Calculations on Al(Ge) in BaPt4Ge12 in Im-3, #204 (8.33% Al) with HSE06 hybrid DFT yield a DOS within ~0.4 eV of EF of 0.374 states/eV per atom.
With HSE06 hybrid DFT, we obtain for TaW2MoAs6 in Cm a DOS within ~0.4 eV of EF of 0.318 states/eV per atom.
Calculations on Hf(Ti) (site 3 of 4) in TiVO3 in P1, #1 (1 in 8) with GGA-PBEsol (remark: not the ground state; doubtful: the cell isn't fully relaxed) yield a DOS within ~0.4 eV of EF of 0.495 states/eV per atom, a spin polarization ratio near the Fermi energy of 14.97 %, a net spin magnetization integrated over the cell of 8.64 μ_B and a maximum spin magnetic moment on a single atom of 1.343 μ_B.
With DFT-LDA, we obtain for Ti4Ta4W3 in C2/m a DOS within ~0.4 eV of EF of 1.151 states/eV per atom.
Calculations on Hg substituting for In (site 4 of 4) in Ca2LaIn9 in P4/mmm (1 in 18) with r²SCAN+SOC yield a DOS within ~0.4 eV of EF of 0.472 states/eV per atom.
With r²SCAN+rVV10, we obtain for Sn2Ge4Te7 in R-3m, #166 a DOS within ~0.4 eV of EF of 0.404 states/eV per atom.
With HSE06 hybrid DFT, we obtain for Cs3RbK2Bi2 in P3m1 (remark: doubtful: the average over energy may be far from the value at the Fermi level itself, and can even change the other way) a DOS within ~0.4 eV of EF of 0.291 states/eV per atom.
Calculations on Pd2Si in P31m, #157 with r²SCAN+rVV10 yield a DOS within ~0.4 eV of EF of 0.212 states/eV per atom.
Calculations on Ba(Y) (site 1 of 2) in Y6PAs5 in C2/m, #12 (1 in 18) with HISS yield a DOS within ~0.4 eV of EF of 0.114 states/eV per atom.
With MS2, we obtain for a neutral Si vacancy (next to 4 Mo, 1 Nb and 5 Si) in NbWMo2Si8 in I4/mmm (24-atom cell) a DOS within ~0.4 eV of EF of 0.369 states/eV per atom.
Calculations on Mg(Ti) in TiWSi in Pnma, #62 (1 in 8) with TM yield a DOS within ~0.4 eV of EF of 0.406 states/eV per atom.
With r²SCAN+D3(BJ), we obtain for Nb3W9S17ClTe6 in P31m, #157 a DOS within ~0.4 eV of EF of 0.226 states/eV per atom.
With optPBE-vdW, we obtain for PtTa2Te3Se3 in Cm, #8 a DOS within ~0.4 eV of EF of 0.249 states/eV per atom.
With r2SCAN meta-GGA, we obtain for V(Ta)× (site 2 of 7) in ordered Ta0.8125Nb0.1875 in Amm2, #38 (32-atom cell) (remark: doubtful) a DOS within ~0.4 eV of EF of 1.162 states/eV per atom.
With HISS, we obtain for Na(Ti) in C15 TiCo2 in Fd-3m, #227 (1 in 8) a DOS within ~0.4 eV of EF of 0.733 states/eV per atom.
Calculations on Fe5Pt2Ni5 in C2/m, #12 with BEEF-vdW yield a DOS within ~0.4 eV of EF of 0.899 states/eV per atom, a spin polarization ratio near the Fermi energy of -50.04 % and a maximum spin magnetic moment on a single atom of 2.757 μ_B.
Calculations on Cl(B) in Hf2Ru6B in Fm-3m, #225 (1 in 4) with r2SCAN meta-GGA yield a DOS within ~0.4 eV of EF of 0.894 states/eV per atom.
Calculations on LaScZnIn in P42/mmc, #131 with PBEsol+SOC yield a DOS within ~0.4 eV of EF of 0.932 states/eV per atom.
With r²SCAN+SOC, we obtain for v(Zn)× in VPd2Zn in P4/mmm, #123 (32-atom cell) a DOS within ~0.4 eV of EF of 0.678 states/eV per atom.
With HSE06 hybrid DFT, we obtain for Zn2GePbAs4 in Fmm2, #42 a DOS within ~0.4 eV of EF of 0.052 states/eV per atom.
Calculations on V(Mg)× (14-fold site) in Mg2Pd in I41/amd, #141 (48-atom cell) with GGA-PBEsol yield a DOS within ~0.4 eV of EF of 0.383 states/eV per atom.
Calculations on Si substituting for Al (10-fold site) in ScV4Al8 in I4/mmm (1 in 16) with r2SCAN meta-GGA yield a DOS within ~0.4 eV of EF of 0.576 states/eV per atom.
Calculations on V(As)× (4-fold site) in Y2Ni4ZnAs3 in P-4m2, #115 (30-atom cell) with optB86b-vdW yield a DOS within ~0.4 eV of EF of 0.637 states/eV per atom.
Calculations on Sc5GeSe5 in P-1, #2 with r²SCAN+rVV10 yield a DOS within ~0.4 eV of EF of 0.244 states/eV per atom.
With r²SCAN+SOC, we obtain for a neutral Si vacancy in TiCuGeSi in P4/nmm (32-atom cell) a DOS within ~0.4 eV of EF of 0.460 states/eV per atom.
Calculations on a neutral Sr-on-Au antisite in Sr2Pt3AuAs4 in P-4m2 (40-atom cell) with HSEsol yield a DOS within ~0.4 eV of EF of 0.280 states/eV per atom.
With HSE06 hybrid DFT, we obtain for Pt(B)× in CaPt2B2C in I4/mmm, #139 (30-atom cell) a DOS within ~0.4 eV of EF of 0.204 states/eV per atom.
With optPBE-vdW, we obtain for B2 FeSi (remark: doubtful) a DOS within ~0.4 eV of EF of 0.497 states/eV per atom.
With HSE12, we obtain for Se(C) (site 2 of 5) in Zr2Ta2MoC5 in Imm2, #44 (1 in 15) a DOS within ~0.4 eV of EF of 0.228 states/eV per atom.
With SCAN, we obtain for a neutral In vacancy in Sc3Ir2In3 in P-62m (24-atom cell) a DOS within ~0.4 eV of EF of 0.602 states/eV per atom.
Calculations on CaNiGa6 in P4/mmm with HSE06 hybrid DFT yield a DOS within ~0.4 eV of EF of 0.226 states/eV per atom.
With rev-vdW-DF2, we obtain for ordered Hf0.5Zr0.5Ni2 in F-43m, #216 a DOS within ~0.4 eV of EF of 0.946 states/eV per atom.